When Tl2SiF6 in Fm-3m is calculated with r2SCAN+rVV10, the total magnetic moment per atom is 0.00 Bohr magnetons per atom.

When Sr7Fe2O10 in I4/mmm is calculated with r2SCAN+U, the total magnetic moment per atom is 0.00 Bohr magnetons per atom.

When LuOCl in P4/nmm is calculated with optB86b-vdW, the total magnetic moment per atom is 0.00 Bohr magnetons per atom.

We ran r2SCAN+rVV10 on CoVO3 in Pnma and found that its total magnetic moment per atom is 0.00 Bohr magnetons per atom.

We ran r²SCAN on ordered NiSn0.5Ge0.5 in Pmmn and found that its total magnetic moment per atom is 0.00 Bohr magnetons per atom.

We ran r²SCAN on RbMn2I3Br2 in C2 and found that its total magnetic moment per atom is 0.00 Bohr magnetons per atom.

When antiperovskite La3InC is calculated with r²SCAN, the total magnetic moment per atom is 0.00 Bohr magnetons per atom.

When caesium aluminium molybdate in P-3m1 is calculated with r²SCAN, the total magnetic moment per atom is 0.00 Bohr magnetons per atom.

We ran r²SCAN on LaNi5Sn in P63/mmc (remark: the magnetic order is undecided) and found that its total magnetic moment per atom is 0.00 Bohr magnetons per atom.

We ran r²SCAN on Li2CoNi3Ge2 in P-4m2 and found that its total magnetic moment per atom is 0.00 Bohr magnetons per atom.

When Mn3RhSi in P21 is calculated with GGA-PBE, the total magnetic moment per atom is 0.00 Bohr magnetons per atom.

When antiperovskite Dy3InN is calculated with r²SCAN (remark: 4f moments left out), the total magnetic moment per atom is 0.00 Bohr magnetons per atom.

When LiCr3TeO8 in R3m is calculated with r2SCAN+U (remark: the magnetic order is undecided), the total magnetic moment per atom is 0.23 Bohr magnetons per atom.

We ran GGA-PBE on La2MoO6 in Fm-3m and found that its total magnetic moment per atom is 0.00 Bohr magnetons per atom.

When CsHgBr3 in P63/mmc is calculated with r2SCAN+rVV10, the total magnetic moment per atom is 0.00 Bohr magnetons per atom.

When RaCuSi2O6 in P4/mmm is calculated with r²SCAN, the total magnetic moment per atom is 0.00 Bohr magnetons per atom.

When CuMnF6 in P2/c is calculated with r²SCAN, the total magnetic moment per atom is 0.00 Bohr magnetons per atom.

When AgYW2O8 in P-1 is calculated with r²SCAN, the total magnetic moment per atom is 0.00 Bohr magnetons per atom.

When Ba2LaBiO6 in Fm-3m is calculated with r²SCAN, the total magnetic moment per atom is 0.00 Bohr magnetons per atom.

When Na4CuFe3O8 in R-3m is calculated with r2SCAN+U, the total magnetic moment per atom is 0.00 Bohr magnetons per atom.

When magnesium hafnate in R3c is calculated with PBE0, the total magnetic moment per atom is 0.00 Bohr magnetons per atom.

When KLiPbCl6 in R3 is calculated with r2SCAN+rVV10, the total magnetic moment per atom is 0.00 Bohr magnetons per atom.

When CsRbCuP in Amm2 is calculated with GGA-PBE, the total magnetic moment per atom is 0.00 Bohr magnetons per atom.

We ran r²SCAN on BaCaTc2O6 in Cmcm and found that its total magnetic moment per atom is 0.00 Bohr magnetons per atom.

When Hf5Sn3 in P63/mcm is calculated with r²SCAN, the total magnetic moment per atom is 0.00 Bohr magnetons per atom.

When Rb2AgSbCl6 in Fm-3m is calculated with r2SCAN+rVV10, the total magnetic moment per atom is 0.00 Bohr magnetons per atom.

We ran r²SCAN on Hf2Zr2Zn3 in P6/mmm and found that its total magnetic moment per atom is 0.00 Bohr magnetons per atom.

We ran HSEsol on NaGaTe2 in I-42d and found that its total magnetic moment per atom is 0.00 Bohr magnetons per atom.

We ran r²SCAN on Li3BN2 in P21/c and found that its total magnetic moment per atom is 0.00 Bohr magnetons per atom.

When KRu(CO3)2 in R-3 is calculated with r²SCAN, the total magnetic moment per atom is 0.00 Bohr magnetons per atom.

When LaMgIO6 in P312 is calculated with GGA-PBE, the total magnetic moment per atom is 0.00 Bohr magnetons per atom.

When CaSnSiO5 in C2/c is calculated with GGA-PBE, the total magnetic moment per atom is 0.00 Bohr magnetons per atom.